{"formula": "amorphous 3:2:1 indium-gallium-zinc oxide", "case": "O atom (bonded to 2 Ga and 1 Zn; 3.27 Å from the defect) at an O vacancy (charge 0; the missing O was bonded to 2 In, 1 Ga and 1 Zn; nearest metals Zn at 1.7 Å, Ga at 1.7 Å, In at 2.6 Å, In at 3.0 Å and In at 3.7 Å)", "xc": "LAK on r2SCAN geometries", "remark": "such values missed their lab check; a learned potential made the glass", "oxygen-17 quadrupolar coupling C_Q [MHz]": 4.19}
{"formula": "amorphous oxide of In and Zn in the atomic ratio 1:3", "case": "O atom (bonded to 2 In and 2 Zn; to 2 In and 1 Zn without the defect; 2.97 Å from the defect) at interstitial H (charge -1; as a hydroxyl; nearest metals Zn at 2.4 Å, Zn at 2.4 Å, In at 2.5 Å, In at 2.6 Å and Zn at 3.4 Å)", "xc": "HSE06 on r2SCAN geometries", "remark": "such values missed their lab check; a learned potential made the glass; it may ionize in a larger cell; metals trap two of the electrons, and in HSE06 such forms are almost never as stable as charge +1", "oxygen-17 quadrupolar coupling C_Q [MHz]": 4.39}
{"formula": "amorphous 1:1:4 indium-gallium-zinc oxide", "case": "O atom (bonded to 2 In, 1 Ga and 1 Zn; 2.97 Å from the defect) at an O vacancy (charge +2; the missing O was bonded to 1 In and 3 Zn; nearest metals Zn at 2.0 Å, Zn at 2.3 Å, In at 2.4 Å, Zn at 2.6 Å and Zn at 3.3 Å)", "xc": "HSE06 on r2SCAN geometries", "remark": "such values missed their lab check; a learned potential made the glass", "oxygen-17 quadrupolar coupling C_Q [MHz]": 2.60}
{"formula": "amorphous In-Ga-Zn oxide (In:Ga:Zn = 3:1:1)", "case": "O atom (bonded to 2 In and 2 Ga; 3.82 Å from the defect) at interstitial H (charge +1; as a hydroxyl; nearest metals Zn at 2.4 Å, Zn at 2.4 Å, In at 2.6 Å, Zn at 2.8 Å and Zn at 2.9 Å)", "xc": "r²SCAN", "remark": "such values missed their lab check; a learned potential made the glass", "oxygen-17 quadrupolar coupling C_Q [MHz]": 3.67, "η_Q": 0.26}
{"formula": "low-density non-crystalline InGaZnO4 (mass density 5.24 g/cm³)", "case": "O atom (bonded to 2 In and 2 Zn; 3.50 Å from the defect) at interstitial H (charge +1; as a hydroxyl; nearest metals Zn at 2.4 Å, Zn at 2.5 Å, In at 2.7 Å, Ga at 3.5 Å and In at 3.6 Å)", "xc": "LAK on r2SCAN geometries", "remark": "such values missed their lab check; a learned potential made the glass", "oxygen-17 quadrupolar coupling C_Q [MHz]": 1.58}
{"formula": "amorphous In-Ga-Zn oxide (In:Ga:Zn = 3:1:2)", "case": "O atom (bonded to 4 In; 3.64 Å from the defect) at interstitial H (charge +1; as a hydroxyl; nearest metals In at 2.4 Å, In at 2.6 Å, In at 2.8 Å, In at 2.9 Å and In at 3.4 Å)", "xc": "r²SCAN", "remark": "such values missed their lab check; a learned potential made the glass", "oxygen-17 quadrupolar coupling C_Q [MHz]": -2.44, "η_Q": 0.63}
{"formula": "amorphous oxide of In and Ga in the atomic ratio 1:5", "case": "O atom (bonded to 2 In and 2 Ga; 3.72 Å from the defect) at interstitial H (charge -1; as a hydroxyl; nearest metals Ga at 2.3 Å, Ga at 2.4 Å, In at 2.6 Å, Ga at 2.8 Å and Ga at 3.0 Å)", "xc": "r²SCAN", "remark": "such values missed their lab check; a learned potential made the glass; metals trap two of the electrons, and in HSE06 such forms are almost never as stable as charge +1", "oxygen-17 quadrupolar coupling C_Q [MHz]": 1.29, "η_Q": 0.42}
{"formula": "amorphous In-Ga-Zn oxide (In:Ga:Zn = 1:4:1)", "case": "O atom (bonded to 1 In, 1 Ga and 1 Zn; 2.82 Å from the defect) at an O vacancy holding one H (charge -1; as H on metal; the missing O was bonded to 3 Ga; nearest metals Ga at 1.5 Å, Ga at 1.6 Å, Ga at 2.1 Å, Ga at 2.7 Å and Ga at 3.4 Å)", "xc": "LAK on r2SCAN geometries", "remark": "such values missed their lab check; a learned potential made the glass; metals trap two of the electrons, and in HSE06 such forms are almost never as stable as charge +1", "oxygen-17 quadrupolar coupling C_Q [MHz]": 4.03}
{"formula": "amorphous In-Ga oxide (In:Ga = 3:1)", "case": "O atom (bonded to 4 In; 3.64 Å from the defect) at an O vacancy holding two H (charge +2; as one H on metal and a hydroxyl; the missing O was bonded to 1 In and 2 Ga; nearest metals Ga at 1.7 Å, Ga at 2.2 Å, In at 2.4 Å, In at 3.2 Å and Ga at 3.4 Å)", "xc": "LAK on r2SCAN geometries", "remark": "such values missed their lab check; a learned potential made the glass; includes a lasting rearrangement of the glass", "oxygen-17 quadrupolar coupling C_Q [MHz]": 2.96}
{"formula": "amorphous In-Ga-Zn oxide (In:Ga:Zn = 2:2:1)", "case": "O atom (bonded to 2 In, 1 Ga and 1 Zn; 3.52 Å from the defect) at interstitial H (charge -1; as a hydroxyl; nearest metals In at 2.6 Å, In at 2.6 Å, In at 2.7 Å, Ga at 2.8 Å and In at 2.8 Å)", "xc": "HSE06 on r2SCAN geometries", "remark": "such values missed their lab check; a learned potential made the glass; it may ionize in a larger cell; metals trap two of the electrons, and in HSE06 such forms are almost never as stable as charge +1", "oxygen-17 quadrupolar coupling C_Q [MHz]": 3.89}
{"formula": "amorphous 1:3:6 indium-gallium-zinc oxide", "case": "O atom (bonded to 1 In and 2 Zn at 1.95 to 2.03 Å), pristine structure from quench run 4", "xc": "LAK on r2SCAN geometries", "remark": "such values missed their lab check; a learned potential made the glass", "oxygen-17 quadrupolar coupling C_Q [MHz]": 5.75}
{"formula": "amorphous oxide of In and Ga in the atomic ratio 1:1", "case": "O atom (neighbours Ga at 1.84 Å (which has 4 O), Ga at 1.89 Å (4 O), In at 2.23 Å (5 O); 2.31 Å from the defect) at interstitial H (charge -1; as H on metal; nearest metals Ga at 1.6 Å, In at 1.8 Å, Ga at 3.3 Å, In at 3.3 Å and In at 3.5 Å)", "xc": "LAK on r2SCAN geometries", "remark": "such values missed their lab check; a learned potential made the glass; usually not the lowest form at this charge; includes a lasting rearrangement of the glass", "oxygen-17 quadrupolar coupling C_Q [MHz]": 4.90, "η_Q": 0.31}
{"formula": "amorphous 5:1:3 indium-gallium-zinc oxide", "case": "O atom (bonded to 3 In and 1 Zn; 2.86 Å from the defect) at an O vacancy (charge +2; the missing O was bonded to 3 In and 1 Zn; nearest metals Zn at 2.1 Å, In at 2.5 Å, In at 2.8 Å, In at 2.9 Å and Zn at 3.2 Å)", "xc": "HSE06 on r2SCAN geometries", "remark": "such values missed their lab check; a learned potential made the glass; includes a lasting rearrangement of the glass", "oxygen-17 quadrupolar coupling C_Q [MHz]": 1.25}
{"formula": "amorphous 4:2:3 indium-gallium-zinc oxide", "case": "O atom (bonded to 2 In, 1 Ga and 1 Zn; 3.44 Å from the defect) at interstitial H (charge +1; as a hydroxyl; nearest metals In at 2.6 Å, In at 2.7 Å, Zn at 2.9 Å, In at 3.2 Å and In at 3.3 Å)", "xc": "LAK on r2SCAN geometries", "remark": "such values missed their lab check; a learned potential made the glass; the sign means little, as η is near 1", "oxygen-17 quadrupolar coupling C_Q [MHz]": -1.77}
{"formula": "amorphous 5:1:6 indium-gallium-zinc oxide", "case": "O atom (bonded to 3 In and 1 Zn; to 3 In without the defect; 3.92 Å from the defect) at interstitial H (charge -1; as a hydroxyl; nearest metals Zn at 2.4 Å, Zn at 2.5 Å, In at 2.7 Å, Zn at 2.9 Å and Zn at 3.3 Å)", "xc": "HSE06 on r2SCAN geometries", "remark": "such values missed their lab check; a learned potential made the glass; it may ionize in a larger cell; metals trap two of the electrons, and in HSE06 such forms are almost never as stable as charge +1", "oxygen-17 quadrupolar coupling C_Q [MHz]": 2.33}
{"formula": "amorphous Ga-Zn oxide (Ga:Zn = 1:1)", "case": "O atom (bonded to 3 Ga; 2.84 Å from the defect) at interstitial H (charge -1; as H on metal; nearest metals Ga at 1.6 Å, Zn at 2.4 Å, Ga at 3.0 Å, Ga at 3.2 Å and Zn at 3.3 Å)", "xc": "r²SCAN", "remark": "such values missed their lab check; a learned potential made the glass; usually not the lowest form at this charge", "oxygen-17 quadrupolar coupling C_Q [MHz]": -2.05, "η_Q": 0.47}
{"formula": "amorphous 10:1:1 indium-gallium-zinc oxide", "case": "O atom (bonded to 2 In and 1 Ga at 1.81 to 2.20 Å), pristine structure from quench run 4", "xc": "r²SCAN", "remark": "such values missed their lab check; a learned potential made the glass", "oxygen-17 quadrupolar coupling C_Q [MHz]": 4.51, "η_Q": 0.44}
{"formula": "amorphous oxide of Ga and Zn in the atomic ratio 5:1", "case": "O atom (bonded to 2 Ga and 1 Zn at 1.84 to 2.11 Å), pristine structure from quench run 2", "xc": "HSE06 on r2SCAN geometries", "remark": "such values missed their lab check; a learned potential made the glass", "oxygen-17 quadrupolar coupling C_Q [MHz]": 5.21}
{"formula": "In2O3 in the amorphous state", "case": "O atom (bonded to 3 In; 3.82 Å from the defect) at interstitial H (charge -1; as a hydroxyl; nearest metals In at 2.6 Å, In at 2.7 Å, In at 3.0 Å, In at 3.1 Å and In at 3.2 Å)", "xc": "LAK on r2SCAN geometries", "remark": "such values missed their lab check; a learned potential made the glass; it may ionize in a larger cell; metals trap two of the electrons, and in HSE06 such forms are almost never as stable as charge +1; includes a lasting rearrangement of the glass", "oxygen-17 quadrupolar coupling C_Q [MHz]": 4.38}
{"formula": "amorphous In-Ga-Zn oxide (In:Ga:Zn = 2:1:1)", "case": "O atom (bonded to 2 In and 1 Zn; 3.81 Å from the defect) at an O vacancy holding one H (charge +1; as H on metal; the missing O was bonded to 2 In and 2 Zn; nearest metals Zn at 1.8 Å, Zn at 2.0 Å, In at 2.3 Å, In at 2.6 Å and Ga at 3.4 Å)", "xc": "HSE06 on r2SCAN geometries", "remark": "such values missed their lab check; a learned potential made the glass", "oxygen-17 quadrupolar coupling C_Q [MHz]": 2.48}
{"formula": "amorphous 1:3:2 indium-gallium-zinc oxide", "case": "O atom (bonded to 2 In and 1 Ga; 3.48 Å from the defect) at interstitial H (charge +1; as a hydroxyl; nearest metals Ga at 2.5 Å, Ga at 2.6 Å, In at 2.9 Å, In at 3.3 Å and Zn at 3.5 Å)", "xc": "LAK on r2SCAN geometries", "remark": "such values missed their lab check; a learned potential made the glass", "oxygen-17 quadrupolar coupling C_Q [MHz]": 3.55}
{"formula": "amorphous 4:1:1 indium-gallium-zinc oxide", "case": "O atom (bonded to 2 In, 1 Ga and 1 Zn; 2.61 Å from the defect) at an O vacancy holding two H (charge 0; as two H on metals; the missing O was bonded to 2 In, 1 Ga and 1 Zn; nearest metals Ga at 2.0 Å, In at 2.4 Å, Zn at 2.4 Å, In at 2.5 Å and In at 3.2 Å)", "xc": "LAK on r2SCAN geometries", "remark": "such values missed their lab check; a learned potential made the glass; the sign means little, as η is near 1", "oxygen-17 quadrupolar coupling C_Q [MHz]": -2.80}
{"formula": "amorphous oxide of Ga and Zn in the atomic ratio 1:2", "case": "O atom (bonded to 1 Ga and 2 Zn; 2.75 Å from the defect) at an O vacancy (charge 0; the missing O was bonded to 4 Zn; nearest metals Zn at 1.5 Å, Zn at 1.5 Å, Zn at 1.8 Å, Ga at 2.9 Å and Zn at 3.0 Å)", "xc": "HSE06 on r2SCAN geometries", "remark": "such values missed their lab check; a learned potential made the glass", "oxygen-17 quadrupolar coupling C_Q [MHz]": 5.02}
{"formula": "amorphous In-Ga oxide (In:Ga = 1:2)", "case": "O atom (bonded to 2 In and 1 Ga; 3.46 Å from the defect) at an O vacancy (charge +2; the missing O was bonded to 4 In; nearest metals In at 2.0 Å, In at 2.2 Å, In at 2.5 Å, Ga at 3.2 Å and In at 3.5 Å)", "xc": "LAK on r2SCAN geometries", "remark": "such values missed their lab check; a learned potential made the glass; includes a lasting rearrangement of the glass; the sign means little, as η is near 1", "oxygen-17 quadrupolar coupling C_Q [MHz]": 5.74}